Computed values

Calculations on a lone ruthenium adatom on a pseudomorphic Co monolayer film on Cu(111) with DFT (PBEsol) (remark: not checked against measurements; the added element's arrangement is assumed) yield an E$_{a}$ for hopping along the fast-diffusion direction of 0.085 eV.

Calculations on an isolated Pd adatom on graphene with rev-vdW-DF2 (remark: the same calculation in r2SCAN+rVV10 missed its lab check on barriers) yield an E$_{a}$ for hopping along the fast-diffusion direction of 0.036 eV.

With r²SCAN+rVV10, we obtain for an isolated Ru adatom on Ir(111) covered with 0.25 ML of S (remark: not checked against measurements; functionals disagree on its spin; the added element's arrangement is assumed) an E$_{a}$ for hopping along the fast-diffusion direction of 0.515 eV.

Calculations on a single Rh adatom on Ni(111) with r²SCAN+rVV10 (remark: this method missed its lab check on barriers) yield an E$_{a}$ for hopping along the fast-diffusion direction of 0.051 eV.

Calculations on a lone copper adatom on a pseudomorphic Mo monolayer film on W(110) with r²SCAN+rVV10 (remark: not checked against measurements; the added element's arrangement is assumed) yield an E$_{a}$ for hopping along the fast-diffusion direction of 0.255 eV.

With RPBE, we obtain for a lone Pt adatom on Pt(111) capped with one pseudomorphic Ag monolayer (remark: not checked against measurements; the added element's arrangement is assumed) an E$_{a}$ for hopping along the fast-diffusion direction of 0.060 eV.

Calculations on a single Rh adatom on one layer of pseudomorphic Cu on Rh(111) with RPBE (remark: not checked against measurements; the added element's arrangement is assumed) yield an E$_{a}$ for hopping along the fast-diffusion direction of 0.091 eV and a surface exchange barrier of 0.383 eV.

Calculations on a lone Ru adatom on the Ti-alloyed Ta(110) surface, with Ti in 25% of top-layer sites with DFT (PBEsol) (remark: not checked against measurements; the added element's arrangement is assumed) yield an E$_{a}$ for hopping along the fast-diffusion direction of 0.741 eV.

Calculations on a single Cu adatom on Mo(110) with Ag in a quarter of its top layer with DFT (PBEsol) (remark: not checked against measurements; the added element's arrangement is assumed) yield an E$_{a}$ for hopping along the fast-diffusion direction of 0.613 eV and a surface exchange barrier of 0.602 eV.

Calculations on a single Rh adatom on bare RuAl(110) with r²SCAN+rVV10 (remark: this method missed its lab check on barriers; the program warned about an electronic state; the slab's magnetism may be an artefact) yield an E$_{a}$ for hopping along the fast-diffusion direction of 0.558 eV.

Calculations on a single Cu adatom on monolayer 1T-SnS2 with HSE06//r²SCAN+rVV10 (remark: the same calculation in r2SCAN+rVV10 missed its lab check on barriers; may depend on the cell and k-mesh) yield an E$_{a}$ for hopping along the fast-diffusion direction of 0.644 eV.

Calculations on a single Mo adatom on Ru(0001) with both in-plane lattice constants reduced by 3% with DFT (PBEsol) (remark: not checked against measurements) yield an E$_{a}$ for hopping along the fast-diffusion direction of 0.556 eV.

Calculations on a single Ru adatom on Ag(100) with r²SCAN+rVV10 (remark: this method missed its lab check on barriers) yield an E$_{a}$ for hopping along the fast-diffusion direction of 0.761 eV and a surface exchange barrier of 0.508 eV.

With HSE06//r²SCAN+rVV10, we obtain for a single Co atom adsorbed on clean MgO(100) (remark: the same calculation in r2SCAN+rVV10 missed its lab check on barriers) an E$_{a}$ for hopping along the fast-diffusion direction of 0.622 eV.

With DFT (PBEsol), we obtain for a Ni adatom on Ti(0001) (remark: the same calculation in r2SCAN+rVV10 missed its lab check on barriers; the program warned about an electronic state) an E$_{a}$ for hopping along the fast-diffusion direction of 0.189 eV.

With RPBE, we obtain for a lone Ru adatom on the Au-alloyed Co(0001) surface, with Au in 25% of top-layer sites (remark: not checked against measurements; the added element's arrangement is assumed) an E$_{a}$ for hopping along the fast-diffusion direction of 0.882 eV and a surface exchange barrier of 1.357 eV.

With HSE06//r²SCAN+rVV10, we obtain for a single O adatom on clean α-Al$_{2}$O$_{3}$(0001) (remark: the same calculation in r2SCAN+rVV10 missed its lab check on barriers) an E$_{a}$ for hopping along the fast-diffusion direction of 1.454 eV.

Calculations on an O monomer on the bare TiN(111) surface with Ti termination with rev-vdW-DF2 (remark: the same calculation in r2SCAN+rVV10 missed its lab check on barriers; the program warned about an electronic state) yield an E$_{a}$ for hopping along the fast-diffusion direction of 0.518 eV.

With r²SCAN+rVV10, we obtain for a single Mo adatom on Al(111) (remark: this method missed its lab check on barriers; functionals disagree on its spin) an E$_{a}$ for hopping along the fast-diffusion direction of 0.107 eV.

Calculations on a single W adatom on Re(0001) with DFT (PBEsol) (remark: the same calculation in r2SCAN+rVV10 missed its lab check on barriers) yield an E$_{a}$ for hopping along the fast-diffusion direction of 0.378 eV.

Calculations on a single Si adatom on bare β-Si3N4(0001) with DFT (PBEsol) (remark: the same calculation in r2SCAN+rVV10 missed its lab check on barriers; the adatom is metastable, as it's lower once it enters or rearranges the surface; it may sink or react before it hops; the surface is metastable, as it has a lower form) yield an E$_{a}$ for hopping along the fast-diffusion direction of 1.284 eV.

With rev-vdW-DF2, we obtain for an isolated Fe adatom on single-layer MoS$_{2}$ (remark: the same calculation in r2SCAN+rVV10 missed its lab check on barriers) an E$_{a}$ for hopping along the fast-diffusion direction of 0.771 eV.

Calculations on a single Cu atom adsorbed on clean InAs(110) with rev-vdW-DF2 (remark: the same calculation in r2SCAN+rVV10 missed its lab check on barriers; the adatom is metastable, as it's lower once it enters or rearranges the surface) yield an E$_{a}$ for hopping along the fast-diffusion direction of 0.209 eV and an E$_{d}$ (hopping, second easiest direction) of 0.858 eV.

Calculations on Au/NiSi(010) (single adatom, clean surface, Pnma setting with b shortest) with r²SCAN+rVV10 (remark: this method missed its lab check on barriers; the thin slab distorts; the surface is metastable, as it has a lower form) yield an E$_{a}$ for hopping along the fast-diffusion direction of 0.160 eV.

With r²SCAN+rVV10, we obtain for an isolated Pt adatom on clean Ta-terminated θ-TaN(0001) (remark: this method missed its lab check on barriers; the program warned about an electronic state; the slab's magnetism may be an artefact) an E$_{a}$ for hopping along the fast-diffusion direction of 0.545 eV.